Within M08-HX, Cd₄Hg₂SeTe₅ in Cm is found to have a calculated bandgap energy of 3.1 eV.

Within DFT-r2SCAN, Hf3C2 in P-3m1 is found to have an average volume per atom of 15 Å³ per atom.

Cd₃Be₂STe₄ in Cm (applied [010]–[100] shear of +3%) was studied in HISS, where its calculated bandgap energy equals 2.3 eV.

Within DFT-HSE06, Cu₅Co₇ in P3m1 is found to have a DOS within ~0.4 eV of E_F of 0.331 states/eV per atom, a spin polarization near the Fermi level of -34.91 % and a largest single-site spin moment (m_max) of 2.107 μB.

Within DFT-r2SCAN, CuNbMo₁₄ in Cmmm (under 2 GPa pressure) is found to have a unit-cell parameter a of 6.293 angstrom, a unit cell dimension b of 8.892 angstrom, a length of lattice vector c of 8.869 angstrom, a mass per unit volume of 10.04 g cm⁻³, a mean nearest-neighbour distance of 2.698 angstrom and a minimum distance from Mo to its nearest neighbors of 2.686 angstrom.

Within DFT-HSE06, Ni₂AuAgPb₄ in P2/m is found to have an average volume per atom of 22 Å³ per atom.

Within DFT-r2SCAN, NaAgTa₂N₄ in P1 is found to have an average volume per atom of 15 Å³ per atom.

Within DFT-PBEsol, HfNb₂P in Cmcm (under 5 GPa pressure) is found to have an average volume per atom of 17 Å³ per atom.

Within DFT-PBEsol, Zr5C4O in R-3m (remark: without LO-TO splitting) is found to have a highest optical phonon frequency at Γ of 638 1/cm.

Pt4NiHg in P4/mmm was studied in AM05+SOC, where its DOS within ~0.2 eV of E_F equals 1.090 states/eV per atom, its largest single-site spin moment (m_max) equals 0.596 μB and its maximum absolute m_orb over all atomic sites equals 0.053 μB.

Ti₈Ru₃Cu₅ in P4mm was studied in DFT-PBEsol, where its average volume per atom equals 14 Å³ per atom.

LaCuIn in P6₃/mmc was studied in PET-MAD-S 1.6 (machine-learned potential) (remark: without LO-TO splitting), where its highest optical phonon frequency at Γ equals 172 1/cm.